DFT results

InGaZnO4 in the amorphous state, In atom (with a share of the trapped electrons; neighbours O at 2.13, 2.19, 2.20 and 2.51 Å; nearest metal Zn at 2.75 Å; 3.85 Å from the defect) at an O vacancy holding one H (charge -1; as H on metal; the missing O was bonded to 1 Ga and 2 Zn; nearest metals Ga at 1.7 Å, Zn at 1.9 Å, Zn at 2.1 Å, Ga at 3.2 Å and Ga at 3.6 Å) / LAK ΔSCF on r2SCAN geometries (remark: not checked against measurements; a learned potential made the glass; it may ionize in a larger cell; metals trap two of the electrons, and in HSE06 such forms are almost never as stable as charge +1; without the cell's charged background, about 0.2 eV higher per unit of positive charge) / ΔBE(In 3d) relative to the In mean in the defect-free film: -0.82 eV